Te–Al pair in 2 µm thick Si doped to 1.2 × 10¹⁵ cm⁻³ / PBE plus HSE06's difference at one k-point, with HSE06 band edges / first level above the valence band edge: 0.984 eV / last defect level's depth below Ec: 0.171 eV
Si: the Si(001) surface with 3 O and 1 H added, structure abe09b / PBEsol / energy referenced to the starting point: -0.33 eV
Ca2Au3 (Cmcm), (0 1 0)-oriented surface / DFT-PBE / surface formation energy: 0.5 J/m2
GeNF (R-3m) / r2SCAN+rVV10 / average volume per atom: 13 Å³/atom